DFT results

* orthorhombic VBiBa₂O₆ (Cmc2₁, orthorhombic): DFT (r2SCAN) computed lowest direct energy gap with spin–orbit effects 3.04 eV
* monoclinic Ti₃ZrHf₂N₆ (C2/m, monoclinic): DFT (r2SCAN) number of 2p electrons per nitrogen atom in filled states 4.2, barycentre of the filled part of the N 2p band referenced to the Fermi energy -5.55 eV
* Rb4MgCdSn2 (C2/m): DFT (r2SCAN) number of 4p electrons per rubidium atom in filled states 6.0, normalized first moment of the occupied Rb 4p projected density of states about the VBM -12.60 eV, number of 4d electrons per cadmium atom in filled states 10, normalized first moment of the occupied Cd 4d projected density of states about the VBM -8.83 eV, number of 5s electrons per tin atom in filled states 1.7, normalized first moment of the occupied Sn 5s projected density of states about the VBM -6.38 eV
* monoclinic Fe₂P₅O₁₅ (Pc, monoclinic): r²SCAN+U rigidity modulus 38.0 GPa, tensile modulus 97.3 GPa, lateral contraction ratio ν 0.28, calculated density 3.10 g/cc, K 68.2 GPa, universal anisotropy factor AU 0.91
* YNiHf2N4 (Cmcm): DFT (r2SCAN) computed band gap including spin-orbit coupling 0.00 eV
* orthorhombic Nb₃O₇F (Pnma, orthorhombic): r²SCAN shifted to the HSE06 gap direct absorption onset at α = 1 μm⁻¹ 4.12 eV, computed absorption edge offset above Eg 0.30 eV, direct absorption onset at α = 10 μm⁻¹ 4.41 eV, optical absorption coefficient for vertical transitions at a wavelength of 589 nm 0.00 per μm, maximum theoretical PV efficiency for a 0.5-micrometer-thick absorber (direct absorption only) 0.0 %
* hexagonal Sn₃Pd₂IrMg₃ (P-62m, hexagonal): DFT (r2SCAN) mean net atomic charge of Mg from Bader analysis 1.60 e, mean net atomic charge of Ir from Bader analysis -2.36 e, mean net atomic charge of Pd from Bader analysis -1.03 e, mean net atomic charge of Sn from Bader analysis -0.12 e
* Na2Ba3(CN2)4 (P21/c): DFT (r2SCAN) E_form -0.86 eV per atom